Computed values

Q: What does revTPSS give for orthorhombic ordered Sn0.5Ge0.5Te in Cmcm, no. 63 (remark: doubtful: it includes the strain energy of another functional's geometry)?
A: The E_mix (ref. GeTe and SnTe, both I4/mmm) is 7.599 meV/atom.

Task: estimate the r2SCAN+rVV10 result for orthorhombic ordered Sn0.25Ge0.75Te in Amm2, no. 38 (remark: doubtful: the cell and its end members may not have kept one structure).
Answer: E_mix (ref. GeTe and SnTe, both I4/mmm) 10.22 meV/atom